## amorphous multicomponent oxide with In, Ga and Zn cations in a mole ratio of 1:4:1, In atom (with a share of the trapped electrons; neighbours O at 2.08, 2.11, 2.26 and 2.34 Å; nearest metal Ga at 2.62 Å; 5.64 Å from the defect) at interstitial H (charge -1; as a hydroxyl; nearest metals Zn at 2.4 Å, Ga at 2.4 Å, Ga at 2.4 Å, Ga at 2.5 Å and Ga at 2.7 Å)
r2SCAN results
remark: such values missed their lab check, which had only other elements; a learned potential made the glass; metals trap two of the electrons, and in HSE06 such forms are almost never as stable as charge +1; includes a lasting rearrangement of the glass
indium-115 quadrupolar coupling C_Q: -316 MHz
EFG asymmetry parameter η: 0.80

## interstitial H near the interface of Al2O3 on Si(001), 0.8 Å into the amorphous Al2O3 from interface 2, the lower (001) face of Si against Al2O3, bonded to 1 O at charge +1, bonded to 1 Si at charge -1
TASK results
remark: one site in one model; shallow levels aren't counted; its depth differs with its charge
single stable charge state over the full range of EF in the Si gap: -1 e

## α-cristobalite SiO2(101) with 4.9 single silanols per nm², band of the O-H stretch of hydrogen-bonded OH bonded to Si (the higher in wavenumber of 2 such; one mode per cell) at the reacting site after the step Al-O-H* + Hf(NMe2)4 → Al-O-Hf(NMe2)3* + HNMe2 (earlier: AlMe3 monomer binds at O-H and loses Me as CH4, then H2O replaces the grafted group's Me with OH, releasing CH4 (twice)), 1.6 nm² cell
r²SCAN+rVV10 results
remark: such values missed their lab check in r2SCAN+rVV10; the product may have lower forms; rough for a hydrogen-bonded group
Morse-estimated fundamental ν01: 2866 cm-1

## NiSi2 (Fm-3m), randomly placed Cu atoms on Si sites, 2.9 per 100 lattice sites, or 4% of the Si sites
PBEsol results
crystallographic density Dx: 5.05 g/cm^3
ΔV/V0 vs. the defect-free crystal with equal site count (uncertainty ≥ 0.5 percentage points): -1.1 %

## bare m-HfO2(-111) surface with HF added (0.8 per nm²), recoil ejection of F from the surface, one trajectory with 8.47 eV imparted along the outward normal to F lying 0.81 Å below the uppermost atom and held to the surface by 2 F-Hf bonds, 1.31 nm² surface cell at 0 K
r²SCAN molecular dynamics results
remark: the fragment may still share charge with the slab where its flight was stopped
instantaneous Ek of F in the surface-normal direction at 5.91 fs: 7.57 eV
instantaneous Ek of F in the surface-normal direction at 12.35 fs: 6.05 eV
instantaneous Ek of F in the surface-normal direction at 18.33 fs: 4.88 eV
instantaneous Ek of F in the surface-normal direction at 26.37 fs: 3.81 eV
instantaneous Ek of F in the surface-normal direction at 35.26 fs: 3.04 eV
instantaneous Ek of F in the surface-normal direction at 44.26 fs: 2.53 eV

## Cu3Al (Pmmn), free-standing 0.47 nm diameter [100] nanowire, with the a axis shorter than b, 6 atoms per repeat, as Al2Cu4
PBEsol on rescaled r²SCAN geometries results
remark: not checked against measurements
energy per atom relative to the bulk crystal at 0 K (excess atoms referenced to Al metal): 1.187 eV/atom
0 K surface excess energy per nominal area with a metallic Al reservoir for off-stoichiometric atoms: 1.86 J m-2

## single W adatom on one pseudomorphic layer of Ru grown on Mo(110)
RPBE results
remark: not checked against measurements; probably depends on the cell's size; the added element's arrangement is assumed
lowest hopping diffusion barrier: 0.687 eV
E_exch, barrier for swapping with a top-layer atom: 0.430 eV

## Ru2Al3 (I4/mmm), Os2Al3 prototype, fully relaxed shear in the (001)[010] slip system
r2SCAN results
volume strain εV under 1.4% applied shear strain: 0.0 %
volume strain εV under 3.5% applied shear strain: 0.1 %
volume strain εV under 7% applied shear strain: 0.4 %
volume strain εV under 10.5% applied shear strain: 0.9 %
volume strain εV under 14% applied shear strain: 1.6 %
volume strain εV under 17.5% applied shear strain: 2.5 %